First-principles data

Task: estimate the PBEsol result for Ga diffusion along the Σ7 (321)[-111] symmetric tilt grain boundary in fcc Al (remark: the same calculation in r2SCAN missed its lab check).
Answer: migration barrier of the Ga_Al–V_Al complex in the [-111] direction 0.54 eV and migration barrier of the Ga_Al–V_Al complex in the [1-45] direction 0.54 eV